Simulation summary

We ran DFT (r2SCAN) on a Re_{Mg} center in MgO (space group Fm3̄m, #225) (remark: the spin is unsure) and found that its local magnetic moment on the Re atom in charge state +4, within its PAW sphere is 0.79 μB, its local magnetic moment on the Re atom in charge state +3, within its PAW sphere is 1.61 μB, its local magnetic moment on the Re atom in charge state +2, within its PAW sphere is 2.46 μB, its local magnetic moment on the Re atom in charge state +1, within its PAW sphere is 1.68 μB and its local magnetic moment on the Re atom in charge state 0, within its PAW sphere is 0.84 μB.
When a Re atom occupying a Sn lattice site in rutile tin dioxide is calculated with DFT (r2SCAN) (remark: the spin is unsure), the local magnetic moment on the Re atom in charge state 0, within its PAW sphere is 2.51 μB.
When Re on Zn's site in wurtzite ZnO (space group P63mc) is calculated with DFT (r2SCAN) (remark: the spin is unsure; this charge state isn't settled), the local magnetic moment on the Re atom in charge state +2, within its PAW sphere is 1.23 μB.
We ran DFT (r2SCAN) on Re on C's site in 3C-SiC (space group F-43m) (remark: the spin is unsure) and found that its local magnetic moment on the Re atom in charge state 0, within its PAW sphere is 0.61 μB.